Simulation summary

According to HSEsol+SOC, a ScZrRuAg(110) slab [P4mm] (film thickness 4.5 Å) has a mean density of states in a window of roughly ±0.2 eV centred on EF of 0.522 states/eV per atom.